Calculated properties

We ran DFT (r2SCAN) on the (100) surface of Sr2Ir4AlSi3 in P-4m2 (ending in SrIr2Si2 over SrIr2AlSi) and found that its E_vac − EF is 3.70 eV.

We ran r²SCAN+U on the (001) facet of niobium tungsten oxide Nb₉WO₂₅ in C2 (outermost layer O, subsurface NbO and O) and found that its E_vac − EF is 4.45 eV.

When the (010) surface of YNi2Si in Pnma (ending in Ni over YSi) is calculated with DFT (r2SCAN), the E_vac − EF is 3.92 eV.

When the (101) facet of tetragonal Nb₄N₃ (outermost layer Nb, subsurface NbN) is calculated with DFT (r2SCAN), the E_vac − EF is 3.34 eV.